When the reaction O-SiCl3* + N2H4 → O-SiCl2(NHNH2)* + HCl (co-reactant's ligand exchange; following O-H* + SiCl4 → O-SiCl3* + HCl; the grafted Si is bonded to one O of the surface) on low-cristobalite SiO2(101) carrying 4.9 single (Q³) SiOH groups per 100 Å² (in-plane supercell area of 1.63 nm²) is calculated with transition-state theory on HSE06-D3(BJ)//r²SCAN+rVV10 (remark: r2SCAN+rVV10 missed its lab check on barriers; a lower path may exist; the products lie above the transition state), the common logarithm of the rate coefficient in s⁻¹ for reaction from the adsorbed state at T = 400 °C is 7.9.